formula & space group & functional & remark & result \\
\hline
SiPb & P63/mmc & PBE & - & elastic modulus C$_{33}$ 82.80 GPa; elastic modulus C$_{44}$ 28.41 GPa; isotropic Poisson ratio (VRH) 0.350; polycrystalline longitudinal sound velocity 3.102 km/s; transverse wave speed c$_T$ in a polycrystalline solid 1.491 km/s; elastic-constant Debye temperature T$_D$ 168.3 K \\
orthorhombic Ga$_4$PAs$_2$Sb & No. 38 & PBE & without LO-TO splitting & ω$_{max}$(Γ) 317 cm-1 \\